Simulation summary

compound	symmetry	system	method	remark	result	expt.
antimony selenide	Pnma	-	HSE06+D3	-	theoretical direct gap Eg^dir 1.36 eV; theoretical energy gap including spin-orbit interaction 1.23 eV; mass density 6.22 g/cm³; energy above the convex hull of competing phases -53 meV per atom	smallest direct gap = 1.22 eV, band gap = 1.2 eV (orthorhombic, 0 K, approximate), density = 5.81 g/cm³ (orthorhombic, 298 K)
(110)-oriented CsCl-type GdZn surface	-	-	RPBE	-	adsorption energy of atomic carbon at the GGA-RPBE level 1.88 eV	-
TaNbO4	C2/m	-	DFT-r2SCAN	-	bulk modulus 188 GPa	-
KBS2	R-3c	-	DFT-HSE06	-	theoretical direct gap Eg^dir 3.73 eV	-
Ba2Ca2Bi3	Fdd2	-	r2SCAN+rVV10	-	bulk modulus 31 GPa	-
Hg2ZnSe3	Cc	Cu at an interstitial site	a hydrogen-like model (on r2SCAN+rVV10's band mass)	a hydrogen-like estimate	donor level below the CBM 0.00 eV; deepest defect transition level, from the nearer of the VBM and CBM 0.00 eV	-
Ba2Y2O5	C2/m	-	r2SCANh	-	theoretical VBM–CBM gap 4.13 eV	-
Au2Sn3	P6_3/mmc	-	r2SCAN+rVV10	-	elongation of the Wulff shape 1.11; particle flatness (Wulff model) 1; weighted surface energy γ̄ (Wulff shape) 0.701 J m⁻²; formation energy at a particle size of 5 nm 0.037 eV/atom; sphericity (Wulff construction) 0.97	-
(010)-oriented CuGe2As3 surface	Cc	-	DFT-r2SCAN	-	electron work function 4.77 eV	-
La2Ti2O7	Cmc21	-	DFT-r2SCAN	-	electronic contribution to the dielectric constant from r2SCAN 5.15	-
FeNiP	Pnma	-	DFT-r2SCAN	-	V/N 11.1 Å3/atom	-
Th3Ni3As4	I-43d	-	DFT-r2SCAN	-	bulk modulus 128 GPa	-
Lu2Ni2GaGe3	Amm2	-	DFT-PBEsol	-	V/N 16.6 Å3/atom	-
Ag4In	I4/m	-	DFT-r2SCAN	-	bulk modulus 94 GPa	-
MnSnTeO6	P321	-	r2SCAN+U	-	theoretical VBM–CBM gap 1.15 eV	-
YCu5Sn	Pnma	-	DFT-r2SCAN	-	net magnetization 0.00 μB per atom	-
Zn4Se3S	P-43m	-	an optimally tuned hybrid (PBE-based)	-	SR exact-exchange weight from optimal tuning 33.5 %; Wannier spread Ω of the orbital used for tuning 3.19 Å²	-
(11-22)-oriented RhSi2O(PO4)3 surface	P321	-	DFT-r2SCAN	may be polar	surface energy 1.59 J m⁻²	-
Mn2Pd5Au5	C2/m	-	DFT-r2SCAN	-	net magnetization 0.79 μB per atom	-
hafnium silicon telluride	P4/nmm	-	r2SCAN+rVV10	-	mass density 8.35 g/cm³; energy above the convex hull of competing phases -23 meV per atom; atomization energy per atom 5.48 eV/atom; Fermi-level density of states 0.21 per eV per atom	density = 8.47 g/cm³ (calculated from lattice parameters)
CeCoIn5	P4/mmm	-	DFT-r2SCAN	-	modulus of rigidity 41 GPa; Young's modulus (Y) 101 GPa	-
(100)-oriented lanthanum surface	Im-3m	-	DFT-r2SCAN	-	electron work function 2.58 eV	La (P63/mmc): work function = 3.3 eV (value at 0 K)
2H-tungsten disulfide	P6_3/mmc	Ga at an interstitial site	a hydrogen-like model (on r2SCAN+rVV10's band mass)	a hydrogen-like estimate	EC − ED (HSE06) 0.08 eV; deepest defect transition level measured from the nearer of the VBM and CBM (HSE06) 0.08 eV	-
(331)-oriented ZrW2 surface	Fd-3m	-	DFT-r2SCAN	-	electron work function 3.73 eV	-